low-density a-InGaZnO₄ (ρ = 5.53 g/cm³), Zn atom (bonded to 4 O; 3.56 Å from the defect) at an O vacancy holding two H (charge +2; as one H on metal and a hydroxyl; the missing O was bonded to 1 In, 1 Ga and 1 Zn; nearest metals Zn at 1.9 Å, In at 2.1 Å, Ga at 2.7 Å, Zn at 3.4 Å and Zn at 3.4 Å) by HSE06 on r2SCAN geometries (remark: such values missed their lab check; a learned potential made the glass) → ⁶⁷Zn NQCC (C_Q) 28.8 MHz